Compound, Symmetry, Case, Functional, Remark, Result
tetragonal BeCdSnGeP4, I-4, -, r2SCAN, -, conduction-band effective mass 0.26 mₑ
orthorhombic ZrRhGa, Pnma, -, WC, doubtful: it includes the strain energy of another functional's geometry, energy relative to the P-62m phase 36.64 meV per atom
cubic Cs2LiGaF6, Fm-3m, -, HSE06, -, computed bandgap 8.3 eV
tetragonal LaAu2Si2, P4/nmm, in the UAu2Si2 lattice, PBEsol, -, mean distance to the closest neighbouring atom 2.603 Å; average distance from the La site to its 18 nearest neighbors 3.316 Å
orthorhombic LaLuS3, Pnma, -, HSE06, -, mass per unit volume 5.572 g/cm3; mean distance to the closest neighbouring atom 2.691 Å; unit-cell parameter a 7.335 Å; cell parameter along the b axis 9.902 Å; c 6.731 Å; avg. 1NN shell distance (S site) 2.752 Å
trigonal Sn3Si4C5, P3m1, -, MACE-MPA-0 (machine-learned potential), -, formation enthalpy 0.8 eV atom⁻¹
HfNb3O6, R-3, -, HSE06, -, computed smallest valence-to-conduction band gap at the same k-point 2.235 eV
orthorhombic BaCa2Pb, Cmcm, -, r2SCAN, -, formation enthalpy -0.5 eV atom⁻¹